a-In-Ga-O (cation ratio In:Ga = 1:2), In atom (bonded to 5 O; 3.20 Å from the defect) at interstitial H (charge +1; as a hydroxyl; nearest metals Ga at 2.4 Å, In at 2.6 Å, Ga at 3.1 Å, Ga at 3.2 Å and In at 3.2 Å)
functional: LAK on r2SCAN geometries
remark: such values missed their lab check, which had only other elements; a learned potential made the glass; includes a lasting rearrangement of the glass
quadrupole coupling C_Q of ¹¹⁵In: 164 MHz

a-In-Ga-O (cation ratio In:Ga = 3:1), In atom (with a share of the trapped electrons; neighbours O at 2.06, 2.08, 2.20 and 2.24 Å; nearest metal In at 3.01 Å; 1.96 Å from the defect) at an O vacancy (charge 0; the missing O was bonded to 3 In and 1 Ga; nearest metals In at 1.7 Å, In at 2.0 Å, Ga at 2.4 Å, In at 2.7 Å and In at 3.6 Å)
functional: HSE06 on r2SCAN geometries
remark: such values missed their lab check, which had only other elements; a learned potential made the glass; the sign means little, as η is near 1
quadrupole coupling C_Q of ¹¹⁵In: 207 MHz
field-gradient asymmetry η: 0.88

am-In2O3, In atom (with a share of the trapped electrons; neighbours O at 2.06, 2.14, 2.15, 2.24 and 2.28 Å; nearest metal In at 3.04 Å; 2.02 Å from the defect) at an O vacancy (charge 0; the missing O was bonded to 4 In; nearest metals In at 1.9 Å, In at 2.0 Å, In at 2.4 Å, In at 2.5 Å and In at 3.6 Å)
functional: LAK on r2SCAN geometries
remark: such values missed their lab check, which had only other elements; a learned potential made the glass; it may ionize in a larger cell
quadrupole coupling C_Q of ¹¹⁵In: -170 MHz
field-gradient asymmetry η: 0.42

a-InGaZnO (In:Ga:Zn = 1:3:2), In atom (bonded to 5 O; 2.65 Å from the defect) at interstitial H (charge -1; as a hydroxyl; nearest metals Zn at 2.4 Å, Ga at 2.4 Å, In at 2.7 Å, Zn at 2.8 Å and Zn at 2.8 Å)
functional: r²SCAN
remark: such values missed their lab check, which had only other elements; a learned potential made the glass; metals trap two of the electrons, and in HSE06 such forms are almost never as stable as charge +1
quadrupole coupling C_Q of ¹¹⁵In: -271 MHz
field-gradient asymmetry η: 0.17